Calculated properties

| crystal | space group | case | theory | remark | result |
|---|---|---|---|---|---|
| platinum dialuminide (PtAl2) | Fm-3m, no. 225 | freestanding nanowire (growth direction [100], diameter 0.58 nm), 9 atoms per unit cell, composition Al6Pt3, T = 300 K, transport along the wire axis | PBEsol on rescaled r²SCAN geometries | not checked against measurements | ballistic conductance (Fermi level shifted by -0.2 eV) 1.63 G₀; ballistic conductance (Fermi level shifted by -0.1 eV) 0.0949 G₀; ballistic conductance (Fermi level shifted by +0.1 eV) 0.168 G₀; ballistic conductance (Fermi level shifted by +0.2 eV) 2.12 G₀ |
| InN(0001)-(2×2):H with N adatoms | - | reaction GaCl3(g) + H* → GaCl2* + HCl(g) (exchange with a surface group; the molecule's Cl atom bonds to the surface group's H atom, and the rest of the molecule stays on the surface) at a surface N adatom, 1.30 nm² slab cell | RPBE//r²SCAN+rVV10 | not checked against measurements | adsorption energy before reaction (negative if bound) -1.80 eV; reaction energy (from the separated reactants to the separated products) 0.59 eV |
| amorphous Ga-Zn oxide (Ga:Zn = 1:1) | - | Ga atom (bonded to 6 O; 2.95 Å from the defect) at interstitial H (charge -1; as H on metal; nearest metals Ga at 1.6 Å, Zn at 2.1 Å, Ga at 2.9 Å, Zn at 3.0 Å and Zn at 3.3 Å) | LAK on r²SCAN geometries | such values missed their lab check; a learned potential made the glass; usually not the lowest form at this charge | quadrupole coupling C_Q of ⁷¹Ga 13.6 MHz |
| bare Si(111), with adatoms and rest atoms (2×2) | - | one impact of a neutral 25 eV Ar atom, θ_i = 0°, b = 1.28 Å from Si at −1.3 Å and 1.35 Å from Si at −1.8 Å relative to the top, T_slab = 0 K, depth positive below the host's top atom and negative above | r²SCAN molecular dynamics | one trajectory, not a mean | depth of the projectile (at 34.5 fs) 0.91 Å; depth of the projectile (at 45 fs) 1.44 Å; depth of the projectile (at 87.2 fs) 3.06 Å; depth of the projectile (at 165.2 fs) 2.11 Å; depth of the projectile (at 237.2 fs) -0.06 Å; depth of the projectile (at 288.2 fs) -1.96 Å |
| amorphous Ga-Zn oxide (Ga:Zn = 5:1) | - | O atom (bonded to 3 Ga and 1 Zn; 3.04 Å from the defect) at an O vacancy holding one H (charge -1; as H on metal; the missing O was bonded to 3 Ga and 1 Zn; nearest metals Ga at 1.6 Å, Ga at 1.7 Å, Ga at 2.3 Å, Zn at 2.6 Å and Ga at 3.4 Å) | DFT (r2SCAN) | not checked against measurements; a learned potential made the glass; metals trap two of the electrons; without the cell's charged background, about 0.2 eV higher per unit of positive charge; with the core hole its sign may differ | initial-state O 1s binding-energy shift (relative to its element's mean in the defect-free film) -0.11 eV; initial-state O 1s binding-energy shift (relative to the same atom without the defect) -0.17 eV |
| interstitial H in the Al2O3/Ge(001) interface region | - | 2.2 Å into the Ge from interface 2, the lower (001) face of Ge against Al2O3, bonded to 1 O at charge +1, bonded to 1 Ge at charge -1 | TASK | one site in one model; a metastable level in HSE06; the same calculation in HSE06 missed its lab check | transition level above valence band of Ge (0/-1) 0.34 eV |
| amorphous In-Ga-Zn oxide (In:Ga:Zn = 2:1:1) | - | In atom (neighbours O at 2.08, 2.18, 2.21, 2.28 and 2.31 Å; H at 2.02 Å; nearest metal Zn at 2.96 Å; 2.02 Å from the defect) at an O vacancy with one H 2.0 Å away (charge 0; as H on metal; the missing O was bonded to 2 In and 2 Zn; the metals nearest to the vacant site are In at 2.1 Å, In at 2.2 Å, Zn at 2.2 Å, Zn at 2.4 Å and Zn at 3.4 Å) | HSE06 on r²SCAN geometries | not checked against measurements; a learned potential made the glass; it may ionize in a larger cell; this method's Ga and In couplings were 30 to 70% too small in two measured radicals; the isotropic part lacks core polarization; this form is never the stable one in HSE06 | isotropic ¹¹⁵In hyperfine coupling 253 MHz; principal ¹¹⁵In hyperfine value (smallest in size) 243 MHz; principal ¹¹⁵In hyperfine value (middle in size) 244 MHz; principal ¹¹⁵In hyperfine value (largest in size) 273 MHz |
| α-quartz silica | - | Ge substituting for Si paired with Ga substituting for Si, charge +1, spin 1, about C1 symmetry, nucleus: O with 1 Si at 1.61 Å and 1 Ga at 1.74 Å, 2.82 Å from the atom with the most spin | hybrid DFT (HSE06) | - | net p spin on the atom (in its PAW sphere) 0.070 electrons |
| amorphous phase of In-Ga-Zn-O with 1:2:1 cation stoichiometry | - | Zn atom (neighbours O at 1.97, 1.99 and 2.08 Å; H at 1.60 Å; nearest metal Zn at 2.88 Å; 1.6 Å from the defect) at an O vacancy holding one H (charge -1; as H on metal; the missing O was bonded to 1 In and 2 Zn; nearest metals Zn at 1.7 Å, Zn at 1.9 Å, In at 2.3 Å, Ga at 3.3 Å and Ga at 3.7 Å) | LAK ΔSCF on r²SCAN geometries | not checked against measurements; a learned potential made the glass; metals trap two of the electrons, and in HSE06 such forms are almost never as stable as charge +1; without the cell's charged background, about 0.2 eV higher per unit of positive charge | core-level Zn 2p binding-energy shift (relative to its element's mean in the defect-free film) 0.34 eV |
| ordered Hf0.5Zr0.5O2 | Pc, no. 7 | H interstitial defect paired with W substituting for Hf, spin-polarized, total moment 1 μB at charge state +2 and 2 μB at charge state +1, not the lowest-energy structure but a metastable one at charge state +2 | HISS | the pair isn't bound at some charges; such values missed their lab check | vertical emission energy if radiative (electron capture at charge +2) 2.06 eV; vertical photoionization energy (electron release from charge +1) 3.99 eV |
| a free-standing (100) film of 6 cation layers cut from cubic (Fm-3m) ZrO2 | - | with 2 H2O taken up on each face per 26 Å² cell | r²SCAN on r²SCAN+rVV10 geometries | not checked against measurements | energy of the crystal that it was cut from relative to the bulk monoclinic (P21/c) phase 167.6 meV per cation |
| bare Mo(110) | - | C atom (in C14H20HfO; bonded to 3 H and Hf, and to 2 Mo of the surface) of reacted Hf(MeCp)2Me(OMe) (rearranged), coverage 0.65 per nm² | r²SCAN ΔSCF on r²SCAN+rVV10 geometries | not checked against measurements; other products may be lower | core-level C 1s binding-energy shift (relative to C bonded to 3 H and Hf in gaseous Hf(MeCp)2Me(OMe), after adding the adsorbate-free surface's work function) 0.35 eV; initial-state part of the C 1s shift (relative to C bonded to 3 H and Hf in gaseous Hf(MeCp)2Me(OMe), after adding the adsorbate-free surface's work function) 2.95 eV; final-state (screening) part of the C 1s shift (relative to C bonded to 3 H and Hf in gaseous Hf(MeCp)2Me(OMe), after adding the adsorbate-free surface's work function) -2.60 eV |
| amorphous InZnO_x (In/Zn = 1/2) | - | O atom (neighbours Zn at 1.97 Å (which has 4 O), Zn at 1.99 Å (4 O), In at 2.11 Å (5 O), In at 2.23 Å (6 O)), defect-free, melt-quenched sample 6, broadened by 1 eV, energy scale aligned to the experimental peak of ZnO | LAK with a full core hole on r²SCAN geometries | such values missed their lab check; a learned potential made the glass | onset of the O K-edge absorption (where the cross-section reaches 0.25 Mb) 531.80 eV; centroid of the O K-edge absorption (over 528 to 548 eV) 538.42 eV; peak energy of the O K-edge absorption (1st of 4 peaks) 533.4 eV; peak energy of the O K-edge absorption (2nd of 4 peaks) 535.0 eV; peak energy of the O K-edge absorption (3rd of 4 peaks) 537.7 eV; peak energy of the O K-edge absorption (4th of 4 peaks) 545.0 eV |
| Nb(CH3)3Cl2 + CH3 → Nb(CH2)(CH3)2Cl2 + CH4 (abstraction, gas phase) | - | - | transition-state theory with Eckart tunneling on PBE0-D3(BJ)//ωB97X-D3(BJ) | not checked against measurements | log10 of the rate constant in cm³ molecule⁻¹ s⁻¹ (100 °C, high-pressure limit) -14.9; log10 of the rate constant in cm³ molecule⁻¹ s⁻¹ (200 °C, high-pressure limit) -14.5; log10 of the rate constant in cm³ molecule⁻¹ s⁻¹ (300 °C, high-pressure limit) -14.1; log10 of the rate constant in cm³ molecule⁻¹ s⁻¹ (400 °C, high-pressure limit) -13.8 |
| gaseous InBrI | - | name: bromoiodoindium | binary-encounter-Bethe (BEB) theory on G0W0 levels//ωB97X-D3(BJ) | not checked against measurements | total electron-impact ionization cross section at 10 eV 0.199 Å²; total electron-impact ionization cross section at 12 eV 1.69 Å²; total electron-impact ionization cross section at 15 eV 4.45 Å²; total electron-impact ionization cross section at 20 eV 7.96 Å²; total electron-impact ionization cross section at 30 eV 11.8 Å²; total electron-impact ionization cross section at 50 eV 14.2 Å² |
| amorphous phase of In-Ga-Zn-O with 2:1:3 cation stoichiometry | - | In atom (bonded to 6 O; 2.70 Å from the defect) at interstitial H (charge +1; as a hydroxyl; nearest metals Ga at 2.4 Å, Zn at 2.6 Å, Zn at 2.7 Å, In at 2.7 Å and Ga at 3.0 Å) | DFT (r2SCAN) | such values missed their lab check, which had only other elements; a learned potential made the glass | quadrupole coupling C_Q of ¹¹⁵In -191 MHz; field-gradient asymmetry η 0.45 |